Simulation summary

V₃Ta₂CN₄ (space group P3m1) | PBEsol | bulk modulus: 340 GPa
Pt₂TaMg (space group P4/mmm) | PBEsol | bulk modulus: 179 GPa
ZnAg₂Hf (space group Fm3̄m) | PBEsol | bulk modulus: 131 GPa
Cu₃ScY₂O₆ (space group C2/m) | PBEsol (remark: doubtful: it relaxed to a cell whose proportions differ from the given one's by over 8%) | bulk modulus: 134 GPa
BaN6 (space group Fddd) | B3LYP+SOC | bulk modulus: 30 GPa; vs experiment: BaN6 (P21/m): bulk modulus 42 GPa
InAu₂Pd (space group I4̄m2) | PBEsol | bulk modulus: 155 GPa
In₅P₃AsSb (space group Cm) | PBEsol | bulk modulus: 58 GPa
Sn₃Ge₂SiN₈ (space group R3m) | PBEsol | bulk modulus: 211 GPa